- ScCo4Al8 in I4/mmm, +1.6% biaxial strain in the (110) plane: DFT-PBEsol electronic density of states near the Fermi level (within about 0.4 eV) 0.651 states/eV per atom, total energy per atom referenced to zero strain 6.043 meV atom⁻¹, mean biaxial stress (tension positive) 4.408 GPa
- TaNb2N3 in C2/m, P = 15 GPa: DFT-PBEsol electronic density of states near the Fermi level (within about 0.4 eV) 0.396 states/eV per atom
- Ti3W3Al2C4 in P-3m1, biaxial ε_∥ = -2.25%, (10-10) plane: r2SCAN+SOC electronic density of states near the Fermi level (within about 0.4 eV) 0.312 states/eV per atom
- Pb2SnNb3O9 in P-3m1, biaxial ε_∥ = +1.6%, (0001) plane: DFT-r2SCAN electronic density of states near the Fermi level (within about 0.4 eV) 0.344 states/eV per atom, total energy per atom referenced to zero strain 2.313 meV atom⁻¹, mean biaxial stress (tension positive) 2.012 GPa
- NbSiCSn in Cm: DFT-r2SCAN electronic density of states near the Fermi level (within about 0.4 eV) 0.413 states/eV per atom
- FeNiB2 in Imma: DFT (LDA) electronic density of states near the Fermi level (within about 0.4 eV) 0.523 states/eV per atom, electron spin polarization in an energy window around E_F -33.24 %, max. atomic spin moment m_s 0.768 μ_B
- Ti2RuIrO8 in Cmm2, uniaxial [010] strain of -3%: DFT (LDA) electronic density of states near the Fermi level (within about 0.4 eV) 0.443 states/eV per atom, max. atomic spin moment m_s 0.000 μ_B
- TiCo6Ge6 in P6/mmm: WC electronic density of states near the Fermi level (within about 0.4 eV) 0.754 states/eV per atom
- ordered Zr0.25Ti0.75S2 in P-4m2: DFT (LDA) electronic density of states near the Fermi level (within about 0.4 eV) 0.296 states/eV per atom
- Li6Sn5Al in P3m1: DFT-PBEsol electronic density of states near the Fermi level (within about 0.4 eV) 0.344 states/eV per atom
- Ba2Sb in Pnma: DFT-PBE electronic density of states near the Fermi level (within about 0.4 eV) 0.944 states/eV per atom
- CsSe2O6 in Fd-3m: DFT-PBE electronic density of states near the Fermi level (within about 0.4 eV) 0.083 states/eV per atom, Voigt–Reuss–Hill shear modulus 81.79 GPa, Young's modulus (Voigt–Reuss–Hill average) 196.3 GPa, ν_H 0.200, speed of sound (longitudinal, polycrystalline) 6.468 km s⁻¹, S-wave velocity of the polycrystalline material 3.960 km s⁻¹